* Sc3Mg2Ru (space group #123): r²SCAN energy width ΔE of the hyperbolic window 0.00 eV, mean ε2 over 800–2500 nm (interband only, no Drude term) 36
* ordered Mg2.5Zn0.5Cu2 (space group #123): r²SCAN energy width ΔE of the hyperbolic window 0.00 eV, mean ε2 over 800–2500 nm (interband only, no Drude term) 30
* CaRuSi (space group #129): r²SCAN energy width ΔE of the hyperbolic window 0.09 eV, mean ε2 over 800–2500 nm (interband only, no Drude term) 22
* Pt8Zn2As (space group #123): r²SCAN energy width ΔE of the hyperbolic window 0.00 eV, mean ε2 over 800–2500 nm (interband only, no Drude term) 42
* BaIn2As (space group P4mm): r²SCAN+rVV10 energy width ΔE of the hyperbolic window 0.34 eV, mean ε2 over 800–2500 nm (interband only, no Drude term) 9.3
* Sc2PdAgGa4 (space group #38): r²SCAN energy width ΔE of the hyperbolic window 0.00 eV, mean ε2 over 800–2500 nm (interband only, no Drude term) 34
* Ni2SbTe (space group #57): r²SCAN energy width ΔE of the hyperbolic window 0.00 eV, mean ε2 over 800–2500 nm (interband only, no Drude term) 52
* Ba2Ga (space group I4/mmm): r²SCAN+rVV10 energy width ΔE of the hyperbolic window 0.00 eV, mean ε2 over 800–2500 nm (interband only, no Drude term) 22
* ordered Hf0.5Zr1.5S3 (space group #12): r²SCAN energy width ΔE of the hyperbolic window 0.02 eV, mean ε2 over 800–2500 nm (interband only, no Drude term) 12
* Pd5Ag4Au (space group P4/mmm): r²SCAN energy width ΔE of the hyperbolic window 0.00 eV, mean ε2 over 800–2500 nm (interband only, no Drude term) 15
* La2Pd3Zn2 (space group #12): r²SCAN energy width ΔE of the hyperbolic window 0.00 eV, mean ε2 over 800–2500 nm (interband only, no Drude term) 39
* Pt3Se2 (space group #155): r²SCAN energy width ΔE of the hyperbolic window 0.00 eV, mean ε2 over 800–2500 nm (interband only, no Drude term) 41